First-principles data

crystal, space group, case, functional, remark, result
monoclinic HfO2, No. 14, "Mo-on-Hf substitution (Mo_Hf), net spin 0 μB at charge +2 and 1 μB at charge +1", r2SCAN, such energies were too low in their lab check, vertical emission energy if radiative (electron capture at charge +2) 2.29 eV; vertical photoionization energy (electron release from charge +1) 3.96 eV
MoO(OH)I2 adsorbed on Mo(111), -, -, rev-vdW-DF2, this method missed its lab check, "formation energy (against Mo(s), HI(g), H2O(g) and H2(g)) -7.78 eV"
a-InGaZnO4 obtained at a quenching rate of 270 K ps⁻¹, -, "O atom (bonded to 3 In; 2.88 Å from the defect) at an O vacancy holding one H (charge -1; as H on metal; the missing O was bonded to 1 In, 1 Ga and 2 Zn; nearest metals Ga at 1.9 Å, Zn at 2.4 Å, Zn at 2.5 Å, In at 2.9 Å and Ga at 3.4 Å)", LAK on r2SCAN geometries, "such values missed their lab check; a learned potential made the glass; it may ionize in a larger cell; metals trap two of the electrons, and in HSE06 such forms are almost never as stable as charge +1", quadrupole coupling C_Q of ¹⁷O 4.08 MHz
bare TiN(100) surface, -, "ethanethiol adsorbed, 1.16 nm² cell, gas at 10 Pa", transition-state theory on rev-vdW-DF2//r2SCAN+rVV10, not checked against measurements, "log10 of the equilibrium fractional coverage by the intact molecule, ignoring reactions (250 °C) -5.7"
step Ru(CH2CHCHCH2)* + O* ⟶ CH2CHCHCH2O* + Ru* on the Ru(0001) slab, -, -, harmonic transition-state theory on rev-vdW-DF2, this method missed its lab check on barriers, "log10 of the forward rate constant in s⁻¹ (200 °C, per site at unit coverages) -9.1; log10 of the forward rate constant in s⁻¹ (300 °C, per site at unit coverages) -5.2; log10 of the forward rate constant in s⁻¹ (400 °C, per site at unit coverages) -2.4; log10 of the backward rate constant in s⁻¹ (300 °C, per site at unit coverages) 2.8"
a-MoO3 with 4.1 OH/nm² (Mo native oxide model), -, "reaction O-H* + MoO2(acac)2 → O-MoO(OH)(acac)2* (MoO2(acac)2 = bis(acetylacetonato)dioxomolybdenum), 1.46 nm² cell", ωB97M-V//r2SCAN+rVV10, "r2SCAN+rVV10 missed its lab check on barriers; from a constrained structure, not a true saddle; one patch of a glass that a learned potential made", activation barrier (from the adsorbed state) 1.13 eV; transition-state energy (relative to the separated reactants) -0.47 eV
Ge, -, "substitutional Bi atom (Bi_Ge), at the measured lattice, charge +1, atom: Ge with 3 Ge at 2.44 Å and 1 Bi at 2.68 Å, 2.7 Å from the defect", HSE06 ΔSCF on r2SCAN geometries, such values missed their lab check; one k-point can split like atoms by about 0.3 eV, core-level Ge 2p binding-energy shift (relative to the perfect crystal) 0.37 eV
step Cu(CH3)* + H* ⟶ CH4* + Cu* on the Cu(111) slab, -, -, RPBE//rev-vdW-DF2, this method puts whole depositions too far uphill, reaction energy (each species adsorbed separately) -0.70 eV
extra Tl atom in OSG (SiCOH) in which one quarter of the bridges are CH2, -, mean over cells' lowest sites, r2SCAN, not checked against measurements; the glass is a bond-switching model, transition level above valence band (+1/0) 3.81 eV
4H-SiC, -, "H-B pair (H_i–B_Si), in its lowest form at each charge", HSE06, not checked against measurements, change in formation energy at a hydrostatic volume change of -1.5% (charge 0) -31 meV; change in formation energy at a hydrostatic volume change of +1.5% (charge 0) 28 meV; change in formation energy at -2% biaxial strain in the (001) plane (charge 0) -378 meV; change in formation energy at +2% biaxial strain in the (001) plane (charge 0) 352 meV; change in formation energy at -1% strain under uniaxial stress along [100] (charge 0) -74 meV; change in formation energy at +1% strain under uniaxial stress along [100] (charge 0) 71 meV
amorphous SiO2 with 4.1 OH per nm², -, "Mo atom (in C8H18MoN2; bonded to 2 N, and to 2 O of the surface) of the adsorbed product of the step O-H* + O-Mo(NtBu)2(NMe2)* → (O)2Mo(NtBu)2* + HNMe2 (earlier: Mo(NtBu)2(NMe2)2 binds at O-H and loses NMe2 as HNMe2), coverage 0.69 per nm²", PBEsol ΔSCF on r2SCAN+rVV10 geometries, "not checked against measurements; one small patch, and a learned potential made the glass; the surface is metastable, as it has a lower form; the product may have lower forms; less sure for a transition metal in a compound", core-level Mo 3d5/2 binding-energy shift (relative to Mo bonded to 4 N in gaseous Mo(NtBu)2(NMe2)2) 1.58 eV
GaN, -, "W in an interstitial position (W_i), net spin 2 μB at charge +2 and 1 μB at charge +1, in a metastable form at charge +1", DD-r2SCAN, such values missed their lab check, vertical photoionization energy (electron release from charge +1) 1.17 eV; vertical emission energy if radiative (hole capture at charge +1) 2.52 eV; vertical photoionization energy (hole release from charge +2) 3.67 eV
gas-phase dissociative electron attachment e⁻ + GaH(OiPr) → GaH⁻ + OiPr, -, -, B2GP-PLYP-D3(BJ)//ωB97X-D3(BJ), not checked against measurements, thermochemical threshold energy at 0 K 2.44 eV
gas-phase dissociation W(OMe)4⁻ → W(OMe)3 + OCH3⁻, -, -, ωB97M-V//ωB97X-D3(BJ), not checked against measurements, dissociation energy at 0 K 2.95 eV
alpha-Al2O3, -, "Zr-on-Al substitution (Zr_Al), charge +1, no free-carrier scattering, 1e20 defects/cm³, averaged over directions", PBEsol (partly with r2SCAN force constants) + T-matrix and Boltzmann transport, the same calculation in r2SCAN missed its lab check on dopants that give free carriers; the defect's scattering is probably a little low, reduction of the lattice thermal conductivity at 300 K 27 %; added thermal resistivity at 300 K 9.9 m K/kW
Si(100)-(2×1) with H-Si-Si-H surface dimers (one H per dimer atom), -, "reaction HfCpCl3 → Hf(C5H5)Cl2* + Cl* (opening one of the surface's Si-Si bonds; HfCpCl3 = trichloro(cyclopentadienyl)hafnium), 1.18 nm² cell, gas at 10 Pa", transition-state theory on ωB97M-V//r2SCAN+rVV10, r2SCAN+rVV10 missed its lab check on sticking probabilities; with estimated vibrations, log10 of the rate constant of the reaction from the adsorbed state in s⁻¹ (250 °C) -6.1
adsorbate-free W(110), -, "surface W atom (bonded to 10 W, and to Cl of the adsorbate; level with the adsorbate-free surface's top heavy atom; one of 7 alike) beside reacted WCl5 (split into Cl3W (on W) and 2 × Cl (on W)), coverage 0.88 per nm²", RPBE ΔSCF on r2SCAN+rVV10 geometries, "its lab check passed, but had no case like this; other products may be lower", "core-level W 4f7/2 binding energy (from the Fermi level, calibrated to one measured line) 31.20 eV; core-level W 4f7/2 binding-energy shift (relative to the substrate's own line) -0.19 eV"
monoclinic ZrO2, -, "Ge-on-Zr substitution (Ge_Zr), net spin 1 μB at charge -1 and 0 μB at charge -2", DD-r2SCAN, one charge is never the lowest (negative U), transition level above valence band (-1/-2) 4.00 eV; transition level below conduction band (-1/-2) 2.01 eV
the aqueous cleavage of the Ge-Si bond of GeH(GeH3)2-SiH3 (a cluster model of SiGe) by HF, -, "3 further explicit waters, etchant at 1 mol/L, direct path with no adduct", ωB97M-V/C-PCM//B3LYP-D4, this method missed its lab check, "Gibbs energy of the reactant complex relative to the separated reactants (25 °C) 44.5 kJ/mol; Gibbs energy of the transition state relative to the separated reactants (Ge-F forms, Ge-Si breaks and H transfer, 25 °C) 224.0 kJ/mol; Gibbs energy of the product complex relative to the separated reactants (25 °C) 42.8 kJ/mol"
vitreous Si2N2O, -, "reaction Si-O + H2 → Si-H + H-O of one molecule with one Si-O bond, at one 1.64 Å bond picked for a low transition state, with the attacked Si bonded to 1 O and 3 N, and the leaving O to 2 Si at an angle of 115° to the bond", PBE0-D3(BJ) on r2SCAN+rVV10 geometries, not checked against measurements; a learned potential made the glass, energy of the molecule beside the bond before it reacts (relative to the free gas and the empty glass) -0.04 eV
conversion of MoNCl4* and H* to MoNCl3* and HCl* on the mixed Mo–N termination of β-Mo2N(001), -, -, harmonic transition-state theory on r2SCAN+rVV10//rev-vdW-DF2, "the same calculation in rev-vdW-DF2 missed its lab check on barriers; the saddle is only one stage's, and another may be higher; DFT didn't follow the whole path; the saddle is mainly another motion than the bond's breaking", "log10 of the forward rate constant in s⁻¹ (200 °C, per site at unit coverages) -15.2; log10 of the forward rate constant in s⁻¹ (300 °C, per site at unit coverages) -10.2; log10 of the forward rate constant in s⁻¹ (400 °C, per site at unit coverages) -6.6; log10 of the backward rate constant in s⁻¹ (300 °C, per site at unit coverages) -3.0"
the gas-phase oxidative addition Rh(CH2CHCH2)(CO)2 + Si2H6 → Rh(CH2CHCH2)(SiH3)2(CO)2, -, -, PBE0-D3(BJ)//ωB97X-D3(BJ), the same calculation in ωB97M-V missed its lab check on transition metals' reaction enthalpies, reaction enthalpy at 298 K -60.1 kJ/mol
YAl3N4, No. 8, "In-on-Al substitution (In_Al), an ordered alloy, on the 2a site with 4 N neighbours at a mean 1.96 Å, with the pure elements as reservoirs", rev-vdW-DF2 with HSE06 band edges, a lower state may be missing; not checked against measurements, formation energy with Fermi level in mid gap 2.63 eV; most stable charge with Fermi level in mid gap 0.00 e
aqueous cleavage of the Si-O bond of SiF3-OPO(OH)2 (a cluster model of phosphosilicate glass) by HF with H3O⁺, -, "3 further explicit waters, etchant at 1 mol/L, its parts already together, associative path", ωB97M-V/SMD//B3LYP-D4, this method missed its lab check, electronic energy of the product complex relative to the separated reactants -90.5 kJ/mol